- rhombohedral (SF3)(BF4) in #160: the Bethe-Salpeter equation for an X-ray absorption spectrum (on r2SCAN's bands) X-ray absorption cross section at the first maximum of the sulfur K edge from the Bethe–Salpeter equation 1.47 Mb